Computed values

InHg$_{2}$TlCl$_{4}$ (P1, No. 1); r2SCAN+rVV10 shifted to the HSE06 gap; long-wavelength refractive index 2.28; high-frequency relative permittivity 5.19; real refractive index (589 nm) 2.66; birefringence in the long-wavelength limit 0.231; birefringence Δn at 589 nm 0.573; threshold energy for direct absorption of 1 per micrometer 2.07 eV
NbLiO$_{3}$ (R3m, No. 160); r2SCAN shifted to the HSE06 gap; long-wavelength refractive index 2.05; high-frequency relative permittivity 4.21; real refractive index (589 nm) 2.11; birefringence in the long-wavelength limit 0.132; birefringence Δn at 589 nm 0.148; Abbe number V$_{d}$ 26 [measured: NbLiO3 (R3c): refractive index = 2.23, electronic permittivity = 4.5 (single crystal, at 1060 nm, square of refractive index at 1.06 um), size of the birefringence = 0.09 (single crystal, at 589 nm)]
VAlSbO$_{6}$ (P4$_{2}$nm, No. 102); r2SCAN+U shifted to the HSE06 gap; long-wavelength refractive index 2.11; high-frequency relative permittivity 4.44; real refractive index (589 nm) 2.18; birefringence in the long-wavelength limit 0.111; birefringence Δn at 589 nm 0.120; Abbe number V$_{d}$ 22
Pb$_{2}$BaCs$_{3}$F$_{9}$ (P-3m1, No. 164); r2SCAN shifted to the HSE06 gap with spin–orbit coupling; long-wavelength refractive index 1.62; high-frequency relative permittivity 2.61; real refractive index (589 nm) 1.64; birefringence in the long-wavelength limit 0.002; birefringence Δn at 589 nm 0.002; Abbe number V$_{d}$ 31
PbScO(AsO4) (C2/c); r2SCAN shifted to the HSE06 gap; long-wavelength refractive index 1.99; high-frequency relative permittivity 3.96; real refractive index (589 nm) 2.04; birefringence in the long-wavelength limit 0.067; birefringence Δn at 589 nm 0.072; Abbe number V$_{d}$ 31
C17H19ClO (P-1); r2SCAN+rVV10 shifted to the HSE06 gap; long-wavelength refractive index 1.74; high-frequency relative permittivity 3.01; real refractive index (589 nm) 1.77; birefringence in the long-wavelength limit 0.130; birefringence Δn at 589 nm 0.145; Abbe number V$_{d}$ 28
Pu$_{2}$BaCl$_{8}$ (P-1, No. 2); r2SCAN+rVV10 shifted to the HSE06 gap; long-wavelength refractive index 1.85; high-frequency relative permittivity 3.43; real refractive index (589 nm) 1.88; birefringence in the long-wavelength limit 0.045; birefringence Δn at 589 nm 0.050; Abbe number V$_{d}$ 36
Pd2V2O7 (C2/c); r2SCAN shifted to the HSE06 gap; long-wavelength refractive index 2.23; high-frequency relative permittivity 4.99; real refractive index (589 nm) 2.40; birefringence in the long-wavelength limit 0.469; birefringence Δn at 589 nm 0.571; threshold energy for direct absorption of 1 per micrometer 2.83 eV